Crystal & Space group & Case & Method & Remark & Work function Φ [eV] \\
\hline
NbTiN$_2$ (niobium titanium nitride) & P$\bar{3}$m1 & (10$\bar{1}$0) slab, 7.6 Å film & DFT (PBEsol) & - & 4.04 \\
Ta-W compound TaW & - & (100) thin film, about 11 Å thick & rev-vdW-DF2 & - & 4.27 \\
ordered W$_{0.25}$Mo$_{0.75}$Se$_{0.25}$Te$_{1.75}$ & Pm & 2D slab, 2 layers & PBE+D3(BJ) & doubtful & 4.45 \\
AuCd-type MoPt (100) & - & 11.3 Å film & DFT (PBEsol) & - & 4.90 \\
YBr (yttrium bromide) & P$\bar{3}$m1 & 2D slab, 1 layer & r²SCAN+D3(BJ) & - & 4.52 \\
Fe-Co-Pd compound Fe$_2$CoPd & P4/mmm & (110) slab, 7.8 Å film & DFT-LDA & - & 4.76 \\
ordered Ta$_{0.5}$Nb$_{0.5}$ (010) & Cmmm & 9.3 Å film & DFT (r2SCAN) & - & 4.79 \\
ordered Zr$_{1.5}$Ti$_{0.5}$N (010) & Amm2 & 11.5 Å film & DFT (PBE) & - & 3.35 \\
ScNb2VB4 & Amm2 & (010) surface, 5.0 Å film & RPBE & - & 3.26 \\
Ta-W-Mo compound TaWMo & Amm2 & (010) slab, 9.0 Å film & DFT (PBEsol) & - & 4.74 \\
CoCu2Ti & P4mm & (110) surface, 4.3 Å film & DFT (r2SCAN) & - & 4.53 \\
Ta2W3 & Fmmm & (010) surface, 6.8 Å film & DFT (PBE) & - & 4.83 \\
Co2AgCu & Cm & (010) surface, 6.5 Å film & DFT (PBEsol) & - & 4.51 \\
TiMoN (titanium molybdenum nitride) & I4$_1$md & (110) slab, 4.4 Å film & DFT (PBEsol) & - & 3.71 \\
IrCoSi$_2$ (iridium cobalt silicide) & P2$_1$ & (001) slab, 13.9 Å film & DFT (PBE) & - & 4.60 \\
ZnGePAs (11$\bar{2}$0) & R3m & 5.9 Å film & DFT (PBEsol) & - & 5.24 \\
PdNiGeSi & Pmn21 & (010) surface, 16.6 Å film & DFT-LDA & - & 5.00 \\
MnVO4 & Cmmm & (100) surface, 12.6 Å film & rev-vdW-DF2 & - & 6.52 \\
CuAl2-type FeSn$_2$ (101) & - & 6.1 Å film & DFT (PBEsol) & not the ground state & 4.24 \\
HfZrTiSe6 & R3 & sheet, 2 layers & DFT-LDA & - & 5.59 \\
W$_2$MoSi$_6$ (tungsten molybdenum silicide) & C2/m & (100) slab, 5.9 Å film & DFT (PBE) & - & 4.86 \\
RuNiGeSi & P21 & (001) surface, 4.7 Å film & DFT (PBEsol) & - & 4.89 \\
Hf$_5$ZrN$_6$ (hafnium zirconium nitride) & C2/m & (100) slab, 20.3 Å film & DFT (r2SCAN) & - & 2.13 \\
ordered W$_{0.5}$Mo$_{0.5}$Si$_2$ (100) & C2/m & 3.9 Å film & DFT (PBEsol) & - & 4.47 \\